Computed values

Calculations on Mg on In's site next to P on In's site in zinc-blende InP in F-43m (charge -1, atom: P with 3 P at 2.21 to 2.26 Å, part of the defect) with PBEsol ΔSCF on r2SCAN geometries (remark: such values missed their lab check, which had only other elements; one k-point can split like atoms by about 0.3 eV) yield a P 2p core-level shift relative to the perfect crystal of 1.24 eV.
With HSE06 ΔSCF on r2SCAN geometries, we obtain for the S(P)-Cd(Ga) associate in gallium phosphide (GaP) (charge 0, atom: P with 3 Ga at 2.32 to 2.33 Å and 1 Cd at 2.48 Å, 2.5 Å from the defect) (remark: such values missed their lab check, which had only other elements; one k-point can split like atoms by about 0.3 eV) a P 2p core-level shift relative to the perfect crystal of -0.41 eV.